Relaxed structures from a DFT study of these cases:
- bulk polar (Pca21) Hf0.5Zr0.5O2; ordered alloy, stress-free
- bulk CsCl-type RuAl; stress-free
- a shorted capacitor of polar (Pca21) Hf0.5Zr0.5O2 (001) between RuAl(110) electrodes; 8 cation planes thick, ordered alloy, CsCl-type RuAl strained to fit the film, abrupt single-domain model

They can include metastable forms, forms that only their symmetry keeps from distorting, and reference structures, such as a clean host or a free molecule. Many lattices were held, and may come from another functional. Learned potentials proposed many of the starting structures, and made any amorphous part.

A periodic stack of film and electrode (30 Al, 24 Hf, 102 O, 30 Ru and 24 Zr atoms), relaxed in r2SCAN+rVV10 with its third lattice vector free:
210
Lattice="5.2453 0 0 0.0046 15.1053 0 0.0007 6.3601 31.3761" pbc="T T T"
Zr 2.501 7.674 0.006
Hf 5.006 15.012 0.107
O 0.766 1.586 0.7
O 3.512 6.03 0.698
O 0.819 6.64 0.678
O 3.4 10.979 0.659
O 0.746 11.632 0.726
O 3.364 0.952 0.755
O 1.438 4.025 1.143
O 4.077 3.554 1.165
O 4.058 8.643 1.219
O 1.37 14.037 1.155
O 1.397 9.015 1.275
O 4.011 13.589 1.275
Zr 2.847 4.979 2.444
Hf 0.195 2.601 2.455
Hf 0.203 7.635 2.49
Zr 2.816 9.986 2.518
Hf 0.181 12.655 2.516
Zr 2.781 15.024 2.516
O 4.57 0.91 3.199
O 1.93 1.618 3.206
O 4.591 5.957 3.225
O 1.957 6.662 3.189
O 4.575 10.982 3.241
O 1.956 11.697 3.193
O 3.879 3.589 3.716
O 1.24 3.978 3.712
O 1.224 14.036 3.738
O 3.885 8.611 3.759
O 1.238 9.001 3.78
O 3.869 13.659 3.773
Zr 2.482 2.61 5.006
Hf 5.112 4.935 5.004
Zr 2.482 7.624 5.039
Hf 5.103 9.958 5.046
Zr 2.488 12.656 5.041
Hf 5.097 15.016 5.02
O 0.715 1.602 5.728
O 3.353 5.915 5.71
O 3.343 10.943 5.728
O 0.711 11.665 5.737
O 3.343 15.99 5.699
O 0.723 6.628 5.75
O 4.06 3.57 6.265
O 1.417 3.97 6.264
O 4.055 8.596 6.307
O 1.413 9 6.31
O 4.06 13.64 6.29
O 1.412 14.035 6.275
Hf 0.192 2.607 7.533
Zr 2.816 4.957 7.547
Zr 2.815 15.019 7.546
Hf 0.206 7.641 7.57
Zr 2.823 9.976 7.581
Hf 0.194 12.668 7.553
O 1.964 11.701 8.229
O 4.584 16.014 8.25
O 1.956 16.735 8.223
O 4.588 5.944 8.26
O 1.96 6.667 8.261
O 4.589 10.972 8.282
O 3.884 3.579 8.798
O 1.239 3.976 8.794
O 3.898 8.606 8.85
O 3.887 13.646 8.808
O 1.245 14.042 8.808
O 1.252 9.01 8.852
Zr 2.481 2.596 10.061
Hf 5.108 4.94 10.068
Zr 2.485 7.642 10.123
Hf 5.104 9.96 10.119
Zr 2.491 12.656 10.082
Hf 5.103 15.002 10.062
O 3.347 5.909 10.751
O 0.719 6.628 10.828
O 3.34 10.939 10.789
O 0.713 11.682 10.763
O 3.344 15.986 10.752
O 0.714 16.7 10.768
O 4.056 3.571 11.327
O 1.409 3.958 11.313
O 4.055 13.64 11.333
O 1.413 14.036 11.337
O 4.059 8.591 11.398
O 1.415 9.011 11.396
Hf 0.182 2.583 12.581
Zr 2.803 4.941 12.582
Hf 0.199 12.679 12.58
Zr 2.812 15.036 12.595
Hf 0.223 7.628 12.659
Zr 2.846 9.992 12.671
O 4.559 5.933 13.347
O 2.002 6.673 13.3
O 4.661 10.943 13.28
O 1.962 11.732 13.282
O 4.568 16.008 13.312
O 1.941 16.731 13.26
O 1.221 3.961 13.831
O 3.848 3.561 13.86
O 3.955 8.575 13.943
O 1.312 9.026 13.939
O 3.89 13.648 13.861
O 1.215 14.057 13.887
Hf 5.064 4.822 15.113
Zr 2.469 12.785 15.109
Zr 2.494 7.609 15.203
Hf 5.103 9.948 15.166
Hf 5.04 15.025 15.18
Zr 2.426 17.675 15.157
O 3.406 11.027 15.57
O 0.838 6.499 15.691
O 3.256 15.948 15.807
O 0.638 16.724 15.815
O 0.941 11.475 16.121
O 3.631 6.129 16.162
O 3.93 3.593 16.399
O 1.343 3.96 16.355
O 3.999 13.614 16.434
O 1.329 14.017 16.426
O 3.906 8.741 16.495
O 1.232 8.851 16.467
Zr 2.529 10.248 17.337
Hf 5.171 7.32 17.407
Hf 0.183 12.735 17.741
Hf 0.062 17.727 17.711
Zr 2.65 4.887 17.817
Zr 2.716 15.043 17.797
O 4.22 11.166 18.186
O 1.667 6.625 18.259
O 4.409 16.012 18.311
O 1.726 16.698 18.41
O 0.959 4.119 18.739
O 1.744 11.653 18.67
O 4.199 6.147 18.828
O 3.668 18.518 18.939
O 3.822 13.517 19.036
O 1.087 14.18 18.975
O 2.632 9.218 19.076
O 0.066 8.386 19.18
Al 3.349 11.785 19.731
Ru 2.582 6.504 20.282
Al 5.217 6.731 20.302
Al 1.289 9.177 20.26
Al 5.071 14.313 20.345
Al 1.612 16.651 20.292
Ru 4.229 16.733 20.338
Ru 2.481 14.136 20.611
Al 3.492 19.225 20.578
Ru 3.935 9.185 20.669
Ru 0.774 11.745 20.678
Ru 0.89 19.202 20.692
Ru 2.732 10.528 22.204
Ru 4.17 12.806 22.294
Ru 4.43 5.368 22.403
Ru 0.829 7.898 22.375
Ru 0.733 15.456 22.421
Ru 2.486 17.923 22.403
Al 1.831 5.477 22.53
Al 3.437 7.729 22.519
Al 3.388 15.468 22.5
Al 0.108 10.342 22.574
Al 1.537 13.042 22.621
Al 5.071 17.861 22.553
Al 5.219 6.644 24.503
Al 1.728 9.181 24.463
Ru 4.31 9.151 24.492
Al 5.104 14.149 24.534
Ru 0.831 19.228 24.524
Al 3.442 19.184 24.513
Ru 2.599 6.635 24.561
Ru 0.808 11.667 24.573
Al 3.432 11.687 24.562
Ru 2.507 14.201 24.565
Al 1.642 16.703 24.573
Ru 4.262 16.66 24.571
Ru 0.825 7.913 26.529
Al 1.71 5.391 26.583
Al 3.444 7.926 26.61
Ru 2.538 10.425 26.604
Al 5.127 10.373 26.565
Al 1.643 12.951 26.635
Al 3.388 15.424 26.578
Ru 2.577 17.974 26.649
Al 5.207 17.968 26.599
Ru 4.339 20.479 26.578
Ru 4.243 12.911 26.67
Ru 0.744 15.427 26.664
Al 5.095 6.791 28.444
Al 1.736 9.04 28.471
Ru 2.551 6.574 28.703
Ru 4.319 9.246 28.727
Ru 0.654 11.623 28.651
Al 3.241 11.735 28.721
Al 5.211 14.032 28.673
Ru 2.522 14.288 28.694
Al 1.496 16.736 28.694
Ru 4.149 16.742 28.659
Ru 1.044 19.185 28.68
Al 3.676 19.259 28.651
O 0.803 21.115 29.794
O 0.92 9.798 29.969
O 4.21 14.903 29.963
O 3.436 10.557 30.169
O 1.566 15.609 30.18
O 3.552 20.369 30.188
Zr 2.52 8.984 31.315
Hf 5.162 11.315 31.281
Hf 5.138 16.319 31.351
Zr 2.456 18.969 31.372

A periodic stack of film and electrode (30 Al, 24 Hf, 102 O, 30 Ru and 24 Zr atoms), relaxed in r2SCAN+rVV10 with its third lattice vector free:
210
Lattice="5.2453 0 0 0.0046 15.1053 0 -0.4207 -5.2801 31.2046" pbc="T T T"
Zr 2.492 2.586 0.016
Zr 2.475 7.636 0.006
O 0.779 1.573 0.676
O 0.757 6.602 0.738
O 3.419 10.992 0.711
O 3.454 0.988 0.778
O 3.418 6.005 0.761
O 0.787 11.608 0.766
O 1.401 4.012 1.142
O 4.057 3.595 1.161
O 4.031 8.595 1.203
O 1.384 9.021 1.151
O 4.069 13.627 1.237
O 1.414 14.07 1.2
Zr 2.818 -0.071 2.507
Hf 0.17 2.579 2.452
Zr 2.785 4.971 2.5
Hf 0.159 7.632 2.496
Zr 2.793 10.014 2.49
Hf 0.199 12.666 2.505
O 1.93 1.637 3.178
O 4.546 5.966 3.244
O 1.918 6.66 3.202
O 4.563 10.988 3.224
O 1.952 11.704 3.213
O 4.573 0.934 3.252
O 3.849 3.588 3.723
O 1.197 3.967 3.72
O 3.848 8.627 3.74
O 1.208 9.01 3.725
O 1.235 14.054 3.749
O 3.879 13.66 3.76
Hf 5.095 -0.097 5.035
Zr 2.462 2.597 5.018
Hf 5.082 4.935 5.02
Zr 2.462 7.631 5.03
Hf 5.082 9.976 5.022
Zr 2.478 12.673 5.041
O 3.326 0.889 5.709
O 3.324 5.915 5.715
O 0.697 6.63 5.737
O 3.326 10.945 5.707
O 0.694 11.678 5.718
O 0.711 1.601 5.753
O 1.397 -1.062 6.277
O 4.039 3.567 6.284
O 1.397 3.972 6.283
O 4.038 8.596 6.281
O 1.392 9.003 6.275
O 4.044 13.646 6.288
Hf 0.18 12.67 7.544
Zr 2.792 -0.072 7.556
Hf 0.185 2.619 7.556
Zr 2.802 4.956 7.564
Hf 0.177 7.639 7.553
Zr 2.802 9.978 7.556
O 4.57 0.921 8.248
O 1.942 6.67 8.232
O 4.576 10.961 8.233
O 1.957 11.714 8.192
O 1.931 1.638 8.272
O 4.57 5.936 8.265
O 3.87 -1.448 8.801
O 1.225 -1.054 8.782
O 3.873 3.579 8.836
O 1.227 3.985 8.843
O 3.873 8.598 8.817
O 1.228 9.011 8.814
Hf 5.103 -0.088 10.052
Zr 2.46 2.629 10.112
Hf 5.075 4.946 10.104
Zr 2.452 7.636 10.097
Hf 5.071 9.962 10.076
Zr 2.474 12.652 10.058
O 3.345 0.906 10.741
O 3.297 10.915 10.704
O 0.658 11.707 10.683
O 3.305 5.899 10.768
O 0.674 6.66 10.766
O 0.714 1.596 10.854
O 4.045 -1.436 11.315
O 1.403 -1.058 11.274
O 4.038 3.57 11.397
O 1.386 3.993 11.401
O 4.009 8.588 11.355
O 1.37 9.02 11.352
Zr 2.774 -0.052 12.54
Hf 0.177 12.643 12.534
Hf 0.176 7.662 12.614
Zr 2.813 9.975 12.627
Hf 0.212 2.631 12.655
Zr 2.82 4.979 12.655
O 1.996 11.773 13.08
O 1.962 6.716 13.233
O 4.607 10.913 13.175
O 1.987 1.677 13.315
O 4.615 5.908 13.295
O 4.531 0.961 13.39
O 3.85 -1.435 13.821
O 1.219 -1.026 13.751
O 3.909 8.572 13.903
O 1.222 9.038 13.901
O 3.928 3.566 13.959
O 1.276 4.004 13.988
Zr 2.429 -2.477 15.012
Hf -0.177 -0.192 15.052
Zr 2.424 7.674 15.141
Zr 2.488 2.687 15.202
Hf 5.021 4.98 15.204
Hf 5.033 9.974 15.173
O 0.545 11.811 15.438
O 3.139 10.798 15.456
O 3.256 5.916 15.701
O 0.993 1.394 15.757
O 0.686 6.648 15.812
O 1.332 -1.115 16.198
O 3.753 1.133 16.265
O 3.932 -1.439 16.37
O 1.227 3.886 16.548
O 3.872 8.533 16.47
O 1.292 9.038 16.454
O 3.903 3.671 16.571
Hf 0.01 2.322 17.338
Hf 0.176 -2.481 17.45
Zr 2.781 10.135 17.537
Zr 2.579 -0.139 17.582
Hf 0.099 7.678 17.602
O 4.764 10.68 17.576
O 2.116 12.037 17.706
Zr 2.625 5.048 17.775
O 4.618 5.78 18.247
O 1.846 1.722 18.275
O 1.914 6.951 18.301
O 0.62 -0.667 18.487
Ru 3.966 -0.542 19.758
Al 2.946 1.88 19.83
Al 4.871 4.562 19.846
Ru 0.338 9.558 19.757
Ru 2.166 -3.22 19.872
Ru 0.262 2.131 19.9
Ru 3.829 6.982 19.889
Al 1.379 -0.767 20.143
Ru 2.232 4.412 20.125
Al 1.272 7.095 20.101
Al 4.75 -3.084 20.249
Al 2.986 9.493 20.263
Ru 3.862 3.219 21.942
Al 3.066 -1.812 21.991
Ru 2.162 0.682 21.967
Al 4.774 0.716 21.953
Ru 0.339 5.753 21.975
Al 4.734 8.275 22.005
Al 1.23 10.73 22.028
Al 1.193 3.155 22.056
Al 2.995 5.811 22.07
Ru 2.087 8.245 22.104
Ru 0.448 -1.836 22.158
Ru 3.865 10.792 22.179
Ru 3.959 -0.528 24.037
Ru 2.07 4.436 24.014
Ru 2.14 -3.068 24.103
Ru 0.383 1.947 24.068
Al 3.001 1.956 24.085
Al 4.704 4.453 24.093
Ru 3.854 6.988 24.084
Ru 0.388 9.522 24.13
Al 4.771 -3.065 24.246
Al 1.335 -0.497 24.156
Al 1.232 6.957 24.152
Al 2.993 9.477 24.17
Al 3.064 -1.643 25.976
Al 2.931 5.528 25.957
Al 4.81 8.117 26.037
Al 1.24 -4.224 26.143
Al 4.777 0.764 26.074
Al 1.188 3.243 26.082
Ru 2.183 0.726 26.313
Ru 3.816 3.167 26.257
Ru 0.293 5.726 26.275
Ru 3.814 10.635 26.299
Ru 0.511 -1.788 26.381
Ru 2.182 8.347 26.478
Ru 3.247 6.796 27.894
Ru 2.96 -2.881 28.028
Ru 0.196 9.376 27.963
Ru 4.256 -0.57 28.185
Ru 0.493 1.959 28.216
Ru 1.989 4.404 28.259
Al 4.633 4.37 28.259
Al 3.148 1.971 28.428
Al 0.3 -3.043 28.593
Al 1.703 -0.531 28.608
Al 0.471 6.956 28.597
Al 2.711 9.783 28.652
O 4.368 -4.234 29.333
O 1.746 -3.829 29.438
O 4.398 1.014 29.45
O 4.55 5.813 29.444
O 1.939 6.251 29.377
O 1.853 1.081 29.539
O 0.585 3.6 29.617
O 0.47 -1.515 29.727
O 3.013 -1.303 29.79
O 3.254 3.418 29.797
O 0.466 8.339 29.879
O 3.065 8.81 30.066
Hf 4.672 9.669 31.143
Hf 4.639 -0.286 31.163
Hf 4.652 4.714 31.195
Zr 2.071 7.413 31.19
